Simulation summary

When CaLa₂Ni₂ (Cmmm) is calculated with DFT-PBEsol, the formation energy per atom is -0.2 eV atom⁻¹.

We ran rVV10 on Nb replacing Se (Nb_Se) in beta-indium(II) selenide (1 in 16) and found that its substitutional energy is 3.9 eV.